{"compound": "IrMgKCl6", "space_group": "#163", "system": "T = 300 K", "method": "r²SCAN+rVV10", "wavenumber below which vibrational modes carry 50% of the heat current [cm^-1]": 34, "wavenumber below which vibrational modes carry 90% of the heat current [cm^-1]": 91}
{"compound": "Zn2MgTe3", "space_group": "#9", "system": "T = 300 K", "method": "r²SCAN+rVV10", "wavenumber below which vibrational modes carry 50% of the heat current [cm^-1]": 28, "wavenumber below which vibrational modes carry 90% of the heat current [cm^-1]": 65}
{"compound": "K2Ni3F8", "space_group": "C2/m", "system": "at 300 K", "method": "r²SCAN+U", "wavenumber below which vibrational modes carry 50% of the heat current [cm^-1]": 48, "wavenumber below which vibrational modes carry 90% of the heat current [cm^-1]": 134}
{"compound": "2H-tungsten(IV) sulfide", "space_group": "#194", "system": "T = 600 K", "method": "r²SCAN+rVV10", "wavenumber below which vibrational modes carry 50% of the heat current [cm^-1]": 105, "wavenumber below which vibrational modes carry 90% of the heat current [cm^-1]": 146}
{"compound": "Ca2CuRh3O8", "space_group": "Cm", "system": "at 600 K", "method": "r2SCAN", "wavenumber below which vibrational modes carry 50% of the heat current [cm^-1]": 59, "wavenumber below which vibrational modes carry 90% of the heat current [cm^-1]": 186}
{"compound": "K2MnU3O11", "space_group": "R-3c", "system": "at 600 K", "method": "r²SCAN+U", "wavenumber below which vibrational modes carry 50% of the heat current [cm^-1]": 54, "wavenumber below which vibrational modes carry 90% of the heat current [cm^-1]": 669}
{"compound": "LaCaSrSbO6", "space_group": "#7", "system": "T = 600 K", "method": "r2SCAN", "wavenumber below which vibrational modes carry 50% of the heat current [cm^-1]": 49, "wavenumber below which vibrational modes carry 90% of the heat current [cm^-1]": 133}
{"compound": "Rb4SiTe4", "space_group": "#137", "system": "T = 300 K", "method": "r²SCAN+rVV10", "wavenumber below which vibrational modes carry 50% of the heat current [cm^-1]": 21, "wavenumber below which vibrational modes carry 90% of the heat current [cm^-1]": 46}
{"compound": "zinc chromite", "space_group": "#227", "system": "T = 600 K", "method": "r²SCAN+U", "wavenumber below which vibrational modes carry 50% of the heat current [cm^-1]": 77, "wavenumber below which vibrational modes carry 90% of the heat current [cm^-1]": 237}
{"compound": "BiInIrO6", "space_group": "P-31c", "system": "at 300 K", "method": "r2SCAN", "wavenumber below which vibrational modes carry 50% of the heat current [cm^-1]": 49, "wavenumber below which vibrational modes carry 90% of the heat current [cm^-1]": 286}
{"compound": "Pd3FeBi2O8", "space_group": "#2", "system": "T = 600 K", "method": "r²SCAN+U", "wavenumber below which vibrational modes carry 50% of the heat current [cm^-1]": 49, "wavenumber below which vibrational modes carry 90% of the heat current [cm^-1]": 222}
{"compound": "nickel monosilicide", "space_group": "#59", "system": "T = 300 K", "method": "r2SCAN", "wavenumber below which vibrational modes carry 50% of the heat current [cm^-1]": 102, "wavenumber below which vibrational modes carry 90% of the heat current [cm^-1]": 192}